PBEsol + Kubo-Greenwood predicts that random vacancies on the Ni sublattice of Al1 Ni3 in Pm-3m (2.9 per 100 lattice sites, or 4% of the Ni sites, begun with parallel moments, atoms at rest, averaged over directions) (remark: the extrapolation to zero broadening is over 20% unsure; spin-orbit coupling, which is left out, would probably raise it; any ferromagnetism of this host is weak, and may not be real) has a residual electrical resistivity of the up-spin subband alone (initial moments taken as spin up) of 40 μΩ-cm and a residual resistivity ρ_↓ of the spin channel antiparallel to the initial magnetic moments of 56 μΩ-cm.
rev-vdW-DF2 with spin-orbit coupling gives PtSSe/SnS2 heterobilayer (top/bottom) in AbC/BaC stacking, upper layer S-Pt-Se bottom to top (sites lettered from the bottom, anions in capitals, strained to a common lattice) (remark: not checked against measurements) an energy of the top of the valence band measured from the vacuum level on the upper side, at 0.34 of the distance from Γ to K of -5.482 eV, a wavefunction weight on layer 1 from the bottom at the valence band edge E_v of 13 %, a wavefunction weight on layer 2 from the bottom at the valence band edge E_v of 87 %, an energy of the conduction band bottom at M with the top-side vacuum level set to zero of -4.968 eV, a fraction of the CBM state localized on layer 1 from the bottom of 97 % and a fraction of the CBM state localized on layer 2 from the bottom of 3 %.
rev-vdW-DF2 predicts that NiCp2 adsorbed on Al-terminated Ni2Al3(10-11) (remark: this method missed its lab check) has an adsorption energy E_ads (negative = bound) of -1.91 eV and a ΔE_f (vs. Ni(s), CH4(g), H2(g)) of 11.00 eV.
r²SCAN gives the (C_O–W_Hf) defect complex in ordered Hf0.5Zr0.5O2 in Pc (polar orthorhombic phase, Hf and Zr in alternate (001) planes, charge 0, at a 3-fold site of O, C1 symmetry, local vibrational mode: the only one, mainly a stretch of W-C) a fraction of the mode's kinetic energy localized on the defect's C atom of 0.93 and a kinetic energy distribution (KED) fraction for one tungsten atom 1.78 Å from the defect's carbon of 0.04.
rev-vdW-DF2 gives an adsorbed rhenium cluster of 6 atoms on clean MgO(100) (unreacted with the surface) (remark: the same calculation in r2SCAN+rVV10 missed its lab check) a heaped or upright form energy, taken relative to the flat-lying form of -3.35 eV.
r²SCAN predicts that interstitial H near the interface of Si3N4 on the polar faces of Al0.25Ga0.75N (0.1 Å into the amorphous Si3N4 from interface 2, the N face, (000-1), of Al0.25Ga0.75N against Si3N4, bonded to 1 N at charge +1, bonded to 1 Si at charge -1) (remark: one site in one model; includes a wider rearrangement of the stack; the H stays a proton, with its electrons on the stack's own atoms; its depth differs with its charge; the same calculation in HSE06 missed its lab check) has an effective correlation energy U_eff at charge state 0 of -2.73 eV.
ωB97X-D3(BJ) gives gaseous NbF4(NEtMe)⁺ (doublet, cation of: (ethylmethylamido)tetrafluoroniobium) (remark: the ion is at best metastable) a Nb partial atomic charge (Hirshfeld) of 1.17 e, a lowest Hirshfeld (stockholder) charge at any one fluorine centre of -0.20 e, a most positive Hirshfeld charge on a single F atom of -0.16 e, a q_Hirshfeld(NEtMe) of 0.55 e, a Hirshfeld ρ_s(Nb) of 0.00 and a min. Hirshfeld spin on one F atom of 0.00.
rev-vdW-DF2//r2SCAN+rVV10 predicts that the etch step (*O)SiF3 + HF(g) + iPrOH(g) → *OH + CH3(CH(CH3)(OH))(g) + SiF4(g) (HF breaking the last Si-O back bond, with iPrOH as the proton's relay; once the site has reacted with 2 HF) on amorphous SiO2 with 4.1 OH per nm² (at the Si that starts bonded to F at 1.56, F at 1.57, F at 1.57 and O at 1.60 Å, whose 1.60 Å bond breaks, 1.45 nm² cell) (remark: r2SCAN+rVV10 missed its lab check on barriers; one patch of a glass that a learned potential made; one site of one small amorphous model; the products lie above the transition state; the saddle covers only part of the step; the surface is metastable, as it has a lower form) has an E_act (adsorbed reactants → TS) of 0.30 eV, an energy of the transition state with respect to the infinitely separated reactants of -1.02 eV and an overall energy barrier (largest increase from any state to a subsequent one, including desorption) of 1.08 eV.
r2SCAN+rVV10 gives the reaction GeH4(g) + H* → GeH3* + H2(g) (exchange with a surface group; the molecule's H atom bonds to the surface group's H atom, and the rest of the molecule stays on the surface) at a surface N adatom on H-covered AlN(0001)-2×2 with N adatoms (1.00 nm² cell) a zero-point correction to E_a from the adsorbed state of -0.08 eV, a ΔE_ZPE of the TS with respect to the separated reactants of -0.06 eV and a ZPE shift of the initial-state adsorption energy (before reaction) of 0.03 eV.
r2SCAN-D4/SMD//B3LYP-D4 gives the aqueous oxidation of the Si-H bond of Si-H at a corner of a ten-atom cage cut from silicon and capped with H, as on a (111) face (a cluster model of silicon) by ClO⁻ (3 further explicit waters, etchant at 1 mol/L, multistep oxidation) (remark: this method missed its lab check; the change with temperature is unreliable; only the oxidant's O transfer was searched, and its Cl transfer may be much faster) a per-bond log10 TST rate (rate in s⁻¹) for 1 M etchant at T = 80 °C of 3.1.
r²SCAN gives an O atom (bonded to 1 In and 3 Zn; 3.13 Å from the defect) at an O vacancy with one H 4.2 Å away (charge -1; as H on metal; the missing O was bonded to 1 In and 3 Zn; the metals nearest to the vacant site are Ga at 1.5 Å, In at 1.8 Å, Zn at 2.5 Å, Zn at 2.6 Å and Zn at 3.3 Å) in amorphous 1:1:4 indium-gallium-zinc oxide (remark: not checked against measurements; a learned potential made the glass; metals trap two of the electrons, and in HSE06 such forms are almost never as stable as charge +1; without the cell's charged background, about 0.2 eV higher per unit of positive charge; with the core hole its sign may differ) an initial-state O 1s binding energy relative to the average for oxygen in the defect-free film of 0.09 eV and an O 1s binding energy shift without final-state effects, relative to the same atom in the absence of the defect of 0.03 eV.
HSE06 predicts that an oxygen vacancy with F added, close to the interface between SiO2 and 4H-SiC(11-20) (0.6 Å into the amorphous SiO2 from interface 1) (remark: one site in one model) has a total spin magnetisation in charge state -1 of 0.00 μ_B, a nearest-neighbor distance of the F atom, to Si, charge state -1 of 1.603 Å and a partial charge of the fluorine atom from intrinsic atomic orbitals, charge state -1 of -0.55 e.